DFT results

oxygen vacancy near the a-HfO2/a-InGa3Zn2O8 interface, a-InGa3Zn2O8 side of interface 1, d = 1.4 Å by r2SCAN (remark: one site in one model; one charge is only metastable; the glass itself may hold the carrier; includes a wider rearrangement of the stack; a lower structure may be missing; the same calculation in HSE06 missed its lab check) → Et − Ev (+2/0), a-InGa3Zn2O8 2.34 eV
near-interface Ga vacancy with 3 added H in an amorphous Al2O3/amorphous InGa3Zn2O8 stack, a-InGa3Zn2O8 side of interface 1, d = 2.2 Å by TASK (remark: one site in one model; a metastable level in HSE06; the glass itself may hold the carrier; includes a wider rearrangement of the stack; the same calculation in HSE06 missed its lab check) → Et − Ev (+2/+1), a-InGa3Zn2O8 0.54 eV